DFT results

At the PBEsol level, In4NP3 (P3m1) shows a heat of formation of -0.03 eV atom⁻¹.
At the LAK level, Al₂Au₂S₂TeSe (P1, #1) (remark: doubtful: it includes the strain energy of another functional's geometry) shows a heat of formation of -0.68 eV atom⁻¹.
According to rVV10, Ga₂Li₂S₃Se (C2, #5) has a heat of formation of -1.08 eV atom⁻¹.
According to SCAN, TaTiSi (P4/nmm, #129) has a heat of formation of -0.54 eV atom⁻¹.
At the PBEsol level, AlIn₂ScN₄ (R3m, #160) shows a heat of formation of -0.71 eV atom⁻¹.
At the mBEEF level, CdAl2S4 (I4/m) shows a heat of formation of -1.08 eV atom⁻¹.
According to MACE-MPA-0 (machine-learned potential), SnNiRhCd (F4̄3m, #216) has a heat of formation of -0.18 eV atom⁻¹.
At the r²SCAN+SOC level, Zr₄C₂AsSe (P6̄m2, #187) shows a heat of formation of -1.30 eV atom⁻¹.
At the optPBE-vdW level, In₄AgAu (P4/mmm, #123) shows a heat of formation of -0.11 eV atom⁻¹.
At the r²SCAN+rVV10 level, Ge₃S₂Se₄ (P3m1, #156) shows a heat of formation of -0.22 eV atom⁻¹.
According to PBEsol, In₂BN₂P (Imm2, #44) has a heat of formation of -0.17 eV atom⁻¹.
At the PET-OMat-S (machine-learned potential) level, In₅PSb₄ (R3m, #160) shows a heat of formation of -0.10 eV atom⁻¹.
At the PBEsol level, Ag2TlBiCl6 (R3) shows a heat of formation of -0.79 eV atom⁻¹.
At the optB88-vdW level, CuPd₂Mg₆ (P3̄m1, #164) (remark: doubtful: it includes the strain energy of another functional's geometry) shows a heat of formation of -0.38 eV atom⁻¹.
At the PET-OMat-S (machine-learned potential) level, NbTi4Mo (P3m1) shows a heat of formation of 0.01 eV atom⁻¹.
According to optB88-vdW, In₂Ir (P4/mmm, #123) (remark: doubtful: it includes the strain energy of another functional's geometry) has a heat of formation of -0.02 eV atom⁻¹.
At the BEEF-vdW level, In₃ZnPTe₂Se₂ (P1, #1) shows a heat of formation of -0.43 eV atom⁻¹.
At the LDA level, Rh₂LaB₂C (I4/mmm, #139) (remark: doubtful: it includes the strain energy of another functional's geometry) shows a heat of formation of -0.59 eV atom⁻¹.
At the r²SCAN+rVV10 level, Mg₅Se₂Te₃ (R3m, #160) (remark: doubtful: it includes the strain energy of another functional's geometry) shows a heat of formation of -1.17 eV atom⁻¹.
According to PBEsol, AuLuSi (P6₃/mmc, #194) has a heat of formation of -0.79 eV atom⁻¹.
At the HSE06 level, CuTi₃Zr₃Se₂ (P6̄2m, #189) (remark: doubtful: it includes the strain energy of another functional's geometry) shows a heat of formation of -0.75 eV atom⁻¹.
According to r²SCAN+SOC, Pt₃Cu₂La (Cmmm, #65) has a heat of formation of -0.67 eV atom⁻¹.
At the PET-MAD-S 1.6 (machine-learned potential) level, AlGa₃BP₅ (R3m, #160) shows a heat of formation of -0.40 eV atom⁻¹.
According to HSE06, Al₂MoTi₃C₂ (P3m1, #156) has a heat of formation of -0.73 eV atom⁻¹.